Computed values

Calculations on Al on Hf's site next to C on O's site in HfZrO4 (Pc) (polar orthorhombic phase, Hf and Zr in alternate (001) planes, charge 0, spin 1/2, on the O site with 2 Hf and 1 Zr at a mean 2.11 Å, about C1 symmetry, nucleus: Zr with 7 O at 2.09 to 2.26 Å, 3.15 Å from the atom with the most spin) with PBEsol on HSE06 geometries (remark: the isotropic part lacks core polarization) yield an axial hyperfine parameter b of ⁹¹Zr (defined by A∥ = a + 2b) of -1.86 MHz.
With r2SCAN on HSE06 geometries, we obtain for a Ni-for-Zr substitution in monoclinic ZrO2 (charge +1, spin 1/2, about C1 symmetry, nucleus: Zr with 7 O at 2.03 to 2.47 Å, 2.47 Å from the atom with the most spin) (remark: hardly checked against measurements for such a metal; a lower, rearranged state exists; the isotropic part lacks core polarization; in a test radical the isotropic part was over 25% off the all-electron value) an axial hyperfine parameter b of ⁹¹Zr (defined by A∥ = a + 2b) of 0.44 MHz.
Calculations on P on Si's site next to a vacancy of O in ZrSiO4 (I41/amd) (charge 0, spin 1/2, about Cs symmetry, nucleus: Zr with 7 O at 2.15 to 2.29 Å, with the most spin) with r2SCAN on HSE06 geometries (remark: hardly checked against measurements for such a metal; the orbital term is left out, and may be large; the isotropic part lacks core polarization; in a test radical the isotropic part was over 25% off the all-electron value) yield an axial hyperfine parameter b of ⁹¹Zr (defined by A∥ = a + 2b) of -13.5 MHz.